Simulation summary

monoclinic Cs1 P2 S7 V1 (#5), neutral S antisite on the P site, supercell size: 33 atoms by HSE06 → theoretical largest Eg near the Fermi energy 1.298 eV, theoretical gap between the highest occupied and lowest unoccupied levels 1.298 eV, net spin magnetic moment per cell 5 μ_B, highest spin magnetic moment among all atomic sites 1.842 μ_B
monoclinic Hf2 S2 Se4 Ti1 (#12) by rVV10 (remark: doubtful: the gap is so narrow that the bands may be crossed or inverted) → theoretical band-gap energy 0.10 eV